Formula; Symmetry; System; observed; Theory; Theoretical bandgap energy [eV]
ZnIn2Se4; I-4; +2% biaxial strain in the (001) plane, other dimensions held; unstrained ZnIn2Se4 (defect chalcopyrite, I-4): band gap = 1.82 eV (298 K); PBE; 0.97